Calculated properties

Q: What does DFT-r2SCAN give for TiNb3Ga2 in Cmmm?
A: The 3d orbital population per Ti atom (occupied states) is 2.8, the barycentre of the filled part of the Ti 3d band referenced to the Fermi energy is -1.31 eV, the 4d orbital population per Nb atom (occupied states) is 4.3, the barycentre of the filled part of the Nb 4d band referenced to the Fermi energy is -1.92 eV, the 4s orbital population per Ga atom (occupied states) is 1.0 and the barycentre of the filled part of the Ga 4s band referenced to the Fermi energy is -6.98 eV.

Task: estimate the r²SCAN+rVV10 result for C12H8ClNO2S2 in P-1, no. 2.
Answer: 2p orbital population per C atom (occupied states) 2.8, normalized first moment of the occupied C 2p projected density of states about the VBM -5.10 eV, 1s orbital population per H atom (occupied states) 0.7, normalized first moment of the occupied H 1s projected density of states about the VBM -6.13 eV, 2p orbital population per O atom (occupied states) 4.4 and normalized first moment of the occupied O 2p projected density of states about the VBM -4.22 eV